Simulation summary

According to r2SCAN, Ba2AlMoO6 in Fm-3m has a formation energy per atom of -2.9 eV atom⁻¹.
According to r2SCAN, Y2Ir5B4 in Cmmm has a formation energy per atom of -0.6 eV atom⁻¹.
At the r2SCAN level, CrRuP in Pnma shows a formation energy per atom of -0.6 eV atom⁻¹.
According to r2SCAN+rVV10, RbCuBrCl2 in I4/mcm has a formation energy per atom of -1.3 eV atom⁻¹.
At the r2SCAN level, NH4(HF)2F in Imm2 shows a formation energy per atom of -1.2 eV atom⁻¹.
According to PBE, Mn2NiPd in P4/mmm has a formation energy per atom of -0.2 eV atom⁻¹.
According to r2SCAN+U, CsCoF4 in P4/mmm has a formation energy per atom of -2.5 eV atom⁻¹.
According to r2SCAN, MgAuGa in P-62m (no spin) has a formation energy per atom of -0.4 eV atom⁻¹.
According to r2SCAN, Tb2AuGe6 in Cm has a formation energy per atom of -0.4 eV atom⁻¹.
According to r2SCAN, TiMnIr2 in Fm-3m has a formation energy per atom of -0.8 eV atom⁻¹.
At the r2SCAN level, Fe3Co2 in R-3m shows a formation energy per atom of -0.2 eV atom⁻¹.
At the r2SCAN level, CsK2BO3 in Pmmn shows a formation energy per atom of -2.1 eV atom⁻¹.